According to r²SCAN, Zr3Zn5 in Amm2, orthorhombic has a width of hyperbolic range of 0.00 eV and a mean interband ε2 from 800 to 2500 nm of 38. At the r²SCAN+SOC level, Zr3Br2Cl4 in P3m1, trigonal shows a valence spin splitting of 61 meV and a conduction spin splitting of 0.00 meV. According to r²SCAN+rVV10, NaAgPuSe3 in Cmcm, orthorhombic has a volume of 25.0 Å³/atom. At the r²SCAN+SOC level, LiIn2PaS6 in R3, rhombohedral shows a valence spin splitting of 60 meV and a conduction spin splitting of 43 meV. According to r²SCAN, Ca2Ni4ZnGe3 in P-4m2, tetragonal has an interband ε2 (0.5 eV) of 78, an interband ε2 (0.75 eV) of 45, an interband ε2 (1 eV) of 25, an interband ε2 (1.25 eV) of 20, an interband ε2 (1.5 eV) of 17 and an interband ε2 (2 eV) of 12. At the r²SCAN level, Ba2In3Ga4Ge in P-4m2, tetragonal shows a wavelength (dip in reflectance) of 540 nm and a reflectance (dip in reflectance) of 58 %. According to r²SCAN+rVV10, Cs2LiCmI6 in Fm-3m has a band centre from the valence band top (filled shells, I 5p) of -1.28 eV. According to r²SCAN, BaPd5Sb3 in Cmcm has a states at Fermi level with spin-orbit coupling of 0.41 per eV per atom. According to r²SCAN shifted to the HSE06 gap+SOC, BiScO3 in Pnma, orthorhombic has a refractive index at long wavelengths of 2.43, an electronic permittivity of 5.93, a refractive index at 589 nm of 2.55, a birefringence at long wavelengths of 0.065, a birefringence at 589 nm of 0.074 and a Abbe number of 16. According to r²SCAN+U, Sr2Co2O5 in P1, triclinic has an electron effective mass of 1.50 m_e. At the r²SCAN+rVV10 shifted to the HSE06 gap level, BaCaHgSb2 in Cmc2_1, orthorhombic shows a refractive index at 589 nm (along a) of 4.64, a refractive index at 589 nm (along b) of 4.60 and a refractive index at 589 nm (along c) of 4.70. According to r²SCAN, Mn2Ni in Pnma has a states at the Fermi level per eV per atom of its element (Mn 3d) of 0.24 and a states at the Fermi level per eV per atom of its element (Ni 3d) of 0.28.